First-principles data

compound	symmetry	method	remark	energy of mixing from FrAu3Se2 and FrAu3S2 in the P-3m1 structure [meV/atom]
ordered FrAu$_3$Se$_{0.5}$S$_{1.5}$	Cm	HSE06	doubtful: it includes the strain energy of another functional's geometry	1.266
FrAu$_3$SeS	Cm	HSE06	doubtful: it includes the strain energy of another functional's geometry	2.35